Simulation summary

At the harmonic transition-state theory on optB88-vdW//rev-vdW-DF2 level, the reaction Rh(CH₃)(PF₃)₂* + H* → Rh(PF₃)₂* + CH₄* on the Rh(100) surface (remark: the same calculation in rev-vdW-DF2 missed its lab check on barriers; a bond is so stretched that an adsorbate may be little more than its pieces; the barrier may be far too high, as the path may not begin at the reactant's lowest pose) shows a log₁₀(k1/s⁻¹), forward step, per site with θ = 1 for each adsorbed reactant, T = 200 °C of 5.7, a log₁₀(k1/s⁻¹), forward step, per site with θ = 1 for each adsorbed reactant, T = 300 °C of 7.1 and a log₁₀(k1/s⁻¹), forward step, per site with θ = 1 for each adsorbed reactant, T = 400 °C of 8.1.

According to harmonic transition-state theory on rev-vdW-DF2, the reaction Ru(Me-amd)2(CO)2* → Ru(CH3NC(CH3)NCH2)(Me-amd)(CO)2* + H* on Ru(10-15) precovered with 5.9 NH per nm² (1.69 nm² cell, Me-amd: N,N'-dimethylacetamidinate) (remark: this method missed its lab check on clean surfaces' barriers; the layer rearranges into a higher form than its reference, and a lower one may exist; the search may have missed a lower arrangement of the layer; may be too fast, as any rise to the separated fragments isn't counted) has a log10 of the forward rate constant in s⁻¹ at 200 °C of 6.9, a log10 of the forward rate constant in s⁻¹ at 300 °C of 8.1, a log10 of the forward rate constant in s⁻¹ at 400 °C of 8.9 and a log10 of the unblocked reaction probability per gas-surface encounter at 300 °C (no blocking by the layer) of 0.0.